Calculated properties

## Al3GaBP5 (Cm), -2% uniaxial strain along [001]
PBEsol results
V/N: 18.3 Å³ per atom

## RbMgBiCl6 (P312), at 3 GPa
WC results
calculated direct gap Eg,dir: 3.925 eV

## Hf4Fe3Pt (P4/mmm)
MACE-MPA-0 (machine-learned potential) results
elastic stiffness c44: 52.59 GPa
ν (Hill average): 0.338
polycrystalline longitudinal sound velocity: 3.797 km s⁻¹
shear sound speed (polycrystalline): 1.878 km s⁻¹
Debye temperature ΘD from the average sound velocity: 248.1 K

## Fe2InSi (P4/mmm)
PBEsol results
elastic stiffness c44: 91.68 GPa
maximum site-projected spin moment: 0.756 μ_B
ν (Hill average): 0.273
polycrystalline longitudinal sound velocity: 5.587 km s⁻¹
shear sound speed (polycrystalline): 3.120 km s⁻¹
Debye temperature ΘD from the average sound velocity: 443.9 K